First-principles data

MACE-MPA-0 (machine-learned potential) predicts that Ru2IrSc in P4/mmm, tetragonal (remark: without LO-TO splitting) has a highest zone-center phonon of 230 cm-1.
MACE-MPA-0 (machine-learned potential) gives CaMg2P2 in I4/mmm (remark: without LO-TO splitting) a highest zone-center phonon of 338 cm-1.
HSE06 gives Ba3O in Cmme (remark: without LO-TO splitting) a highest zone-center phonon of 405 cm-1.
PBEsol+D3 predicts that Cs3H2F in P-3m1, trigonal (remark: without LO-TO splitting) has a highest zone-center phonon of 742 cm-1.